Simulation summary

Crystal & Case & Method & Remark & Nuclear quadrupole coupling constant C_Q of ⁷¹Ga [MHz] \\
\hline
low-density non-crystalline InGaZnO4 (mass density 4.75 g/cm³) & Ga atom (bonded to 4 O at 1.82 to 1.87 Å), quenched sample no. 2, free of defects & HSE06 on r2SCAN geometries & such values missed their lab check; a learned potential made the glass & 24.4 \\
Ga2O3 (amorphous) & Ga atom (bonded to 5 O at 1.89 to 2.06 Å), quenched sample no. 1, free of defects & r2SCAN with semicore states & such values missed their lab check; a learned potential made the glass & -7.1 \\